Simulation summary

When the reaction SiHC(CH3)(NCH3)2* → Me-amd* + SiH* on Co(0001) (Me-amd: N,N'-dimethylacetamidinate) is calculated with rev-vdW-DF2 (remark: not checked against measurements), the reaction energy (each species adsorbed separately) is -1.61 eV. When the reaction H2* + Cl* → HCl* + H* on Ni/Si-terminated NiSi(010) (axes b < a < c) is calculated with r²SCAN+rVV10//rev-vdW-DF2 (remark: not checked against measurements), the reaction energy (each species adsorbed separately) is 0.81 eV. We ran RPBE//rev-vdW-DF2 on the reaction TiCl4* + SiH3* → TiCl3* + SiH3Cl* on Si/Ti-terminated C54-TiSi2(131) (axes a < b < c) (remark: this method puts whole depositions too far uphill) and found that its reaction energy (each species adsorbed separately) is -0.26 eV. We ran HSE06-D3(BJ)//r²SCAN+rVV10 with a ωB97M-V cluster correction on the reaction O-H* + O-Al(OH)2* → (O)2Al(OH)* + H2O (condensation; following O-H* + AlMe3 → O-AlMe2* + CH4 and then O-AlMe2* + H2O → O-AlMe(OH)* + CH4 and then O-AlMe(OH)* + H2O → O-Al(OH)2* + CH4; the grafted Al is bonded to one O and one OH of the surface) on non-crystalline SiO2 bearing 4.1 surface OH groups per nm² (lateral cell size 1.45 nm²) (remark: not checked against measurements; one patch of a glass that a learned potential made) and found that its reaction energy (to the separated products) is 1.53 eV, its reaction energy (to the adsorbed products, before desorption) is 0.03 eV and its desorption energy of the gaseous product is 1.50 eV.